Calculated properties

| formula | space group | system | functional | remark | result |
|---|---|---|---|---|---|
| a-InGaO (In:Ga = 1:2) | - | Ga atom (bonded to 4 O; 2.22 Å from the defect) at interstitial H (charge -1; as H on metal; nearest metals Ga at 1.6 Å, Ga at 2.2 Å, Ga at 2.6 Å, In at 2.8 Å and Ga at 3.1 Å) | r2SCAN | such values missed their lab check; a learned potential made the glass; usually not the lowest form at this charge | C_Q(⁷¹Ga) -28.9 MHz; asymmetry parameter η of the electric field gradient tensor 0.81 |
| non-crystalline In–Ga–Zn oxide with [In]:[Ga]:[Zn] = 2:1:3 | - | In atom (with a share of the trapped electrons; neighbours O at 2.07, 2.21, 2.34 and 2.47 Å; nearest metal In at 2.72 Å; 2.84 Å from the defect) at interstitial H (charge -1; as a hydroxyl; nearest metals Ga at 2.3 Å, Zn at 2.6 Å, Ga at 2.6 Å, In at 2.8 Å and In at 2.8 Å) | LAK on r²SCAN geometries | such values missed their lab check, which had only other elements; a learned potential made the glass; metals trap two of the electrons, and in HSE06 such forms are almost never as stable as charge +1; includes a lasting rearrangement of the glass; the sign means little, as η is near 1 | indium-115 quadrupolar coupling C_Q -337 MHz; asymmetry parameter η of the electric field gradient tensor 0.90 |
| anatase TiO2 | I4_1/amd | defect pair of nitrogen at the oxygen position and nitrogen at the oxygen position, charge -1, spin 1/2, about C1 symmetry, nucleus: Ti with 5 O at 1.92 to 2.00 Å and 1 N at 1.97 Å, 1.97 Å from the atom with the most spin | PBEsol on HSE06 geometries | this charge is never the stable one; the sign means little, as η is near 1 | ⁴⁷Ti quadrupolar coupling constant -14.6 MHz |
| excess Sn atom in non-crystalline TiO2 | - | charge +4, Fermi level at mid-gap, mean over cells' lowest sites | r²SCAN+rVV10 on r²SCAN geometries | not checked against measurements; a learned potential made the glass | incorporation energy with respect to bulk Sn -3.64 eV; solution energy relative to a free Sn atom -7.03 eV |